DFT results

HfSiC2 [#156], (11-20) slab, film thickness 8.4 Å by PW91 → electron affinity 2.62 eV
Cd2BaCTe [#156], (11-20) slab, film thickness 8.8 Å by DFT (PBEsol) → electron affinity 3.26 eV
AlGaN2, slab model of the (11-20) surface, thickness of about 8 Å, with substitution of the outermost Al by In by PW91 → electron affinity 4.05 eV
YNa3Cl6 [#148], (11-20) slab, film thickness 7.0 Å by DFT (PBEsol) → electron affinity 2.42 eV
CoZnBr4, two-dimensional structure by DFT (r2SCAN) → electron affinity 5.28 eV
HfSiO4 [F-43m], (110) surface, 11.6 Å film by HSE06@PBE → electron affinity 4.18 eV
Na4SSe [P4/mmm], (101) surface, 15.3 Å film by PBE+D3(BJ) → electron affinity 1.73 eV
In3PAs2 [#119], (100) slab, film thickness 4.3 Å by DFT (PBEsol) → electron affinity 3.66 eV
In2O3 [P3121], (0001) surface, 9.8 Å film by AM05 → electron affinity 6.23 eV [lab value: In2O3 (Ia-3): electron affinity 4.5 eV]
MoSe2, sheet by PW91 → electron affinity 4.09 eV
GaInSSe [#156], two-dimensional structure, 2-layer by optB88-vdW (remark: doubtful) → electron affinity 4.72 eV
Ga2O3, slab model of the (0001) surface, thickness of about 9 Å, with substitution of the outermost Ga by Y by DFT (PBEsol) → electron affinity 1.05 eV
In6Te3Se2S, sheet by WC (remark: doubtful) → electron affinity 4.09 eV
zinc-blende CdTe [#216], (110) slab, film thickness 13.6 Å by DFT-LDA → electron affinity 4.21 eV [lab value: CdTe (F-43m): electron affinity 4.28 eV (p-type)]
NaMoO2 [R-3m], (11-20) surface, 5.6 Å film by DFT (r2SCAN) → electron affinity 1.96 eV
Ca2NCl [#166], (11-20) slab, film thickness 9.0 Å by r2SCAN+D3(BJ)-ATM → electron affinity 1.50 eV
BiSb3S4Te2, two-dimensional structure by DFT (PBEsol) (remark: doubtful) → electron affinity 4.97 eV
MgGePAs [#160], (11-20) slab, film thickness 4.0 Å by DFT (PBEsol) → electron affinity 4.28 eV
HgGeBrCl5, two-dimensional structure by HSE06@PBE (remark: doubtful) → electron affinity 4.63 eV
Pb3SSeTe [P3m1], (11-20) surface, 8.7 Å film by HSE06@PBE → electron affinity 3.48 eV
zinc-blende HgTe, (110) slab, film thickness 11.8 Å by DFT (PBE) → electron affinity 4.53 eV [lab value: HgTe (F-43m): electron affinity 5.5 eV]
Bi3SbAs2Se3Te6, two-dimensional structure by DFT (PBEsol) (remark: doubtful) → electron affinity 4.90 eV
HfO2 [P42/nmc], (100) surface, 5.4 Å film by PW91 → electron affinity 2.01 eV [lab value: HfO2 (phase not stated): electron affinity 2.7 eV]
Cu3In2ScO6 [#12], (010) slab, film thickness 9.8 Å by DFT (PBEsol) → electron affinity 3.75 eV